{"formula": "oxygen vacancy, amorphous InGaZnO4, 270 K/ps cooling", "case": "site average, EF at the conduction-band edge, referenced to ½O2", "xc": "HSE06 (relaxed in HSE06)", "remark": "a learned potential made the glass; not checked against measurements; some of its traps are shallow in r2SCAN, and may ionise in a larger cell", "charged-state formation energy (q = 0) [eV]": 3.46}
{"formula": "CCHO_ads on ruthenium (10-15)", "xc": "rev-vdW-DF2", "remark": "this method missed its lab check", "ΔEf (vs. CH4(g), H2O(g), H2(g)) [eV]": 1.35}
{"formula": "CH3CH2O on Br/Mo(110) at an Br precoverage of 5.3 atoms/nm²", "case": "supercell area of 1.12 nm²", "xc": "optB88-vdW//rev-vdW-DF2", "remark": "the same calculation in rev-vdW-DF2 missed its lab check on clean surfaces; the layer rearranges into a higher form than its reference, and a lower one may exist", "ΔEf (vs. CH4(g), H2O(g), H2(g)) [eV]": 0.18, "E_ads − E_ads(clean surface), positive if weaker [eV]": 0.44}
{"formula": "cyclo-CCCH2CH2CHCHCH2CH adsorbed on Rh(211)", "xc": "optB88-vdW//rev-vdW-DF2", "remark": "the same calculation in rev-vdW-DF2 missed its lab check", "formation energy (reference species: CH4(g), H2(g)) [eV]": 6.40}
{"formula": "CH3CH2CH2C adsorbed on Ir(111)", "xc": "optB88-vdW//rev-vdW-DF2", "remark": "the same calculation in rev-vdW-DF2 missed its lab check", "formation energy (reference species: CH4(g), H2(g)) [eV]": 1.80}